{"formula": "BaGdCuTe₃", "sg": "Cmcm", "case": "T/K = 300", "xc": "r2SCAN+rVV10", "lattice thermal conductivity [W/(m K)]": 1.5, "isotopically pure lattice thermal conductivity [W/(m K)]": 1.6, "lattice thermal conductivity in 100 nm grains [W/(m K)]": 1.2, "lattice thermal diffusivity [mm²/s]": 1.2, "isochoric heat capacity [MJ/(m³ K)]": 1.30, "heat capacity weighted anharmonic linewidth percent of frequency": 2.4}
{"formula": "Ba5Zn2(BO3)4F2", "sg": "C2/c", "case": "at 300 K", "xc": "DFT-r2SCAN", "lattice thermal conductivity (a) [W/(m K)]": 1.3, "lattice thermal conductivity (b) [W/(m K)]": 1.0, "lattice thermal conductivity (c) [W/(m K)]": 0.95}